First-principles data

HfZr2N in #36; vdW-DF3-opt1; theoretical band gap Eg 0.0 eV
CaAgGe2 in #62; DFT-PBEsol; ΔHf -0.4 eV atom⁻¹
PdSnSe2 in #166, (11-20) surface plane, 5.9 Å film; rVV10; work function 4.8 eV
D019 WIr3 in P63/mmc, (10-11) surface, 12.9 Å film; DFT-HSE06; theoretical band gap Eg 0.0 eV